tetragonal AcCuSb2 in I4/mmm; r2SCAN+rVV10; shear modulus 26 GPa; Young's modulus 70 GPa
Os4ZnAl6Si in P1, (01-1) surface; r²SCAN (remark: may be polar); surface energy 2.15 J/m²